DFT results

r²SCAN gives hexagonal vanadium digermanide (P6_222) a sum of the elastic compliance constants s11 and s12 at 0 K of 3.30 1/TPa, an elastic compliance S13 at 0 K of -0.68 1/TPa and an elastic compliance S33 at 0 K of 3.38 1/TPa.